Computed values

When the neutral V<sub>C</sub> defect (next to 3 Si and 1 Sn) in SnSi<sub>3</sub>C<sub>2</sub>Ge<sub>2</sub> in #156 (relative to the pure elements, supercell of 32 atoms) is calculated with PBEsol, the E<sub>form</sub> is -0.14 eV. We ran PBEsol on the neutral V<sub>O</sub> defect (site 1 of 2) in 6H-BaFeO<sub>3</sub> (relative to the pure elements, supercell of 30 atoms) and found that its E<sub>form</sub> is 2.23 eV. We ran PBEsol on a neutral Au-on-Pd antisite in Ca2Pd3Au in R-3m (24-atom cell, from the pure elements) and found that its E<sub>form</sub> is -0.08 eV. We ran r2SCAN on the neutral He<sub>i</sub> defect in Ca<sub>2</sub>CoNiN<sub>2</sub> in #47 (relative to the pure elements, supercell of 24 atoms) and found that its E<sub>form</sub> is 1.94 eV. When a neutral In vacancy (site 2 of 4) in Au5Ag3In6Sn2 in Pmm2 (32-atom cell, from the pure elements) is calculated with HSE06 (remark: doubtful: it includes the strain energy of another functional's geometry), the E<sub>form</sub> is 0.94 eV. We ran mBEEF on the neutral V<sub>Sc</sub> defect in ordered Sc<sub>0.4</sub>Al<sub>0.6</sub>N in #44 (relative to the pure elements, supercell of 50 atoms) (remark: doubtful: it includes the strain energy of another functional's geometry) and found that its E<sub>form</sub> is 8.58 eV. When a neutral missing rubidium atom in RbK2SbBr6 in R3, no. 146 (40-atom host supercell, chemical potentials taken from the elemental phases) is calculated with SevenNet-l3i5 (machine-learned potential), the E<sub>form</sub> is 2.91 eV. When the neutral Se<sub>i</sub> defect in Y<sub>8</sub>P<sub>3</sub>Se<sub>4</sub>S in #166 (relative to the pure elements, supercell of 32 atoms) is calculated with PBEsol, the E<sub>form</sub> is 2.72 eV. When the neutral V<sub>Ru</sub> defect (next to 6 Hf and 2 Zr) in ordered Hf<sub>0.75</sub>Zr<sub>0.25</sub>Ru in #47 (relative to the pure elements, supercell of 32 atoms) is calculated with PBEsol, the E<sub>form</sub> is 2.21 eV. We ran LDA on the neutral Al<sub>Ga</sub> defect (site 2 of 3) in InGa<sub>3</sub>AlP<sub>5</sub> in #1 (relative to the pure elements, supercell of 40 atoms) (remark: doubtful: it includes the strain energy of another functional's geometry) and found that its E<sub>form</sub> is -0.43 eV. We ran optB88-vdW on the neutral B<sub>i</sub> defect in Mg<sub>5</sub>Pd<sub>4</sub>In<sub>4</sub> in #2 (relative to the pure elements, supercell of 26 atoms) (remark: doubtful: it includes the strain energy of another functional's geometry) and found that its E<sub>form</sub> is 2.30 eV. We ran N12 on the neutral Te<sub>Pb</sub> defect in UPb<sub>2</sub>TeO<sub>8</sub> in #14 (relative to the pure elements, supercell of 24 atoms) (remark: doubtful: it includes the strain energy of another functional's geometry) and found that its E<sub>form</sub> is 2.29 eV. We ran HSE06 on the neutral V<sub>Mg</sub> defect (site 3 of 5) in Mg<sub>15</sub>Si in #187 (48-site supercell, μ_Si at the Si-rich limit) (remark: doubtful: it includes the strain energy of another functional's geometry) and found that its E<sub>form</sub> is 0.75 eV. We ran AM05 on a neutral Co vacancy in Ti3CoPd2 in P4/mmm (24-atom cell, from the pure elements) (remark: doubtful: it includes the strain energy of another functional's geometry) and found that its E<sub>form</sub> is 1.87 eV. We ran r2SCAN on the neutral V<sub>N</sub> defect (site 2 of 5) in ordered Ga<sub>0.125</sub>Al<sub>0.875</sub>N in #42 (relative to the pure elements, supercell of 64 atoms) and found that its E<sub>form</sub> is 4.91 eV. We ran GAM on the neutral V<sub>S</sub> defect (site 3 of 4) in Y<sub>2</sub>MnS<sub>4</sub> in #36 (relative to the pure elements, supercell of 28 atoms) (remark: not the ground state; doubtful: it includes the strain energy of another functional's geometry) and found that its E<sub>form</sub> is 3.63 eV. When a neutral O vacancy (3-fold site) in Sr2Sc2O5 in C2/m (36-atom cell, from the pure elements) is calculated with PBEsol, the E<sub>form</sub> is 6.49 eV. We ran r2SCAN on a neutral Zn vacancy in Cd3ZnSe3Te in Pmm2 (32-atom cell, from the pure elements) and found that its E<sub>form</sub> is 3.06 eV. When a neutral missing hafnium atom in SrHfIr2Al in I-4m2, no. 119 (25-atom host supercell, chemical potentials taken from the elemental phases) is calculated with PBEsol, the E<sub>form</sub> is 3.35 eV. We ran MACE-MPA-0 (machine-learned potential) on a neutral Ni-on-Si antisite in Pt2Ni2GeSi in P4mm (24-atom cell, from the pure elements) and found that its E<sub>form</sub> is 2.07 eV. When a neutral Li interstitial in In3Ga5P8 in Amm2 (32-atom cell, from the pure elements) is calculated with PBEsol, the E<sub>form</sub> is 0.35 eV. When a neutral Zn vacancy (site 1 of 4) in MgZn7O8 in C2 (32-atom cell, from the pure elements) is calculated with LDA (remark: doubtful: it includes the strain energy of another functional's geometry), the E<sub>form</sub> is 6.01 eV. We ran HSE06 on the neutral V<sub>Al</sub> defect in Ni<sub>3</sub>Cu<sub>2</sub>Al in #147 (relative to the pure elements, supercell of 36 atoms) (remark: doubtful: it includes the strain energy of another functional's geometry) and found that its E<sub>form</sub> is 1.35 eV. We ran HSE06 on the neutral V<sub>In</sub> defect (14-fold site) in Rh<sub>2</sub>In<sub>5</sub> in #12 (28-site supercell, μ_Rh at the Rh-rich limit) (remark: doubtful: it includes the strain energy of another functional's geometry) and found that its E<sub>form</sub> is 0.79 eV.